gas-phase dissociation GaBr3(thf) → GaBr3 + THF, thf: tetrahydrofuran by ωB97M-V//ωB97X-D3(BJ) (remark: not checked against measurements) → dissociation energy at 0 K 1.16 eV
Ir(CO) + C₂H₄ dissociation channel of the isolated Ir(C₂H₄)(CO) molecule by PBE0-D3(BJ)//ωB97X-D3(BJ) (remark: not checked against measurements) → dissociation energy at 0 K 1.76 eV
gas-phase dissociation triaz → (CH3)2CHNNN + iPr, parent molecule: the neutral radical of the 1,3-diisopropyltriazenido ligand by ωB97M-V//ωB97X-D3(BJ) (remark: not checked against measurements) → dissociation energy at 0 K 0.69 eV
the gas-phase dissociation BuPO3H2 → CH3CH2CH2CH2PO2OH + H, parent molecule: butylphosphonic acid by r2SCAN-D4//ωB97X-D3(BJ) (remark: not checked against measurements) → dissociation energy at 0 K 4.42 eV
the gas-phase dissociation nPrCOOH → CH3CH2CH2CO + OH, parent molecule: butyric acid by ωB97M-V//ωB97X-D3(BJ) (remark: not checked against measurements) → dissociation energy at 0 K 4.65 eV
gas-phase dissociation SiMeCl2 → SiMeCl + Cl by r2SCAN-D4//ωB97X-D3(BJ) (remark: not checked against measurements) → dissociation energy at 0 K 3.68 eV
gas-phase dissociation Ru(MeCp)(dmpd) → Ru(dmpd) + MeCp, dmpd: 2,4-dimethylpentadienyl by PBE0-D3(BJ)//ωB97X-D3(BJ) (remark: not checked against measurements) → dissociation energy at 0 K 5.22 eV
the gas-phase dissociation SnHI3 → SnI3 + H by r2SCAN-D4//ωB97X-D3(BJ) (remark: not checked against measurements) → dissociation energy at 0 K 2.50 eV
the gas-phase dissociation Fe(OH) → Fe + OH by r2SCAN-D4//ωB97X-D3(BJ) (remark: not checked against measurements; a ground state's spin is unsure) → dissociation energy at 0 K 3.75 eV
gas-phase dissociation Ta(NtBu)(NEtMe) → Ta(NtBu) + NEtMe by PBE0-D3(BJ)//ωB97X-D3(BJ) (remark: not checked against measurements) → dissociation energy at 0 K 3.68 eV
gas-phase dissociation AlMe2(OiPr) → AlMe2 + OiPr by B2GP-PLYP-D3(BJ)//ωB97X-D3(BJ) (remark: not checked against measurements) → dissociation energy at 0 K 5.11 eV
gas-phase dissociation SiF4(thf) → SiF4 + THF, thf: tetrahydrofuran by ωB97M-V//ωB97X-D3(BJ) (remark: not checked against measurements) → dissociation energy at 0 K 0.28 eV
RhH(PF₃) + PF₃ dissociation channel of the isolated RhH(PF₃)₂ molecule by ωB97M-V//ωB97X-D3(BJ) (remark: not checked against measurements) → dissociation energy at 0 K 1.45 eV
cleavage of the AlH₂–I bond in gas-phase AlH₂I by PBE0-D3(BJ)//ωB97X-D3(BJ) (remark: not checked against measurements) → dissociation energy at 0 K 3.56 eV
cleavage of the RhI₂–O bond in gas-phase RhOI₂ by CCSD(T)//ωB97X-D3(BJ) (remark: not checked against measurements; some of this molecule's thresholds have a large triples correction; a ground state's spin is unsure) → dissociation energy at 0 K 3.91 eV
gas-phase dissociation MoO(NMe2) → MoO + NMe2 by CCSD(T)//ωB97X-D3(BJ) (remark: not checked against measurements; some of this molecule's thresholds have a large triples correction) → dissociation energy at 0 K 3.74 eV